DFT results

r²SCAN + T-matrix predicts that V_Be in alpha-BeO (defect charge of -2) (remark: not checked against measurements; the defect's scattering is probably a little low; a charged defect's resonance can depend on the cell's size; a lower structure may have been missed; this charge state may not be the stable one) has a frequency of the lowest phonon-scattering resonance, sharp or broad, determined from scattering phase shifts of 9.8 THz.

r²SCAN + T-matrix gives a titanium substitutional on carbon (Ti(C)) in zincblende SiC (charge state +1, 1 unpaired electron, off-center Ti, resembling a vacancy-interstitial pair) (remark: not checked against measurements; the defect's scattering is probably a little low; a charged defect's resonance can depend on the cell's size; leaves out scattering by the defect's spin or reorientation) a frequency of the lowest phonon-scattering resonance, sharp or broad, determined from scattering phase shifts of 4.9 THz.